Calculated properties

Within DFT (PBEsol), cubic WCaBa2O6 (space group Fm-3m, cubic) ((001) plane strained biaxially by -1.6%) is found to have a density of 6.854 g/cm³, a mean distance to the nearest neighbour of 2.150 Å, a shortest distance from Ca to its first shell of neighbours of 2.214 Å, a longest distance from Ca to its first shell of neighbours of 2.291 Å and a strain normal to the (001) plane of 0.859 %.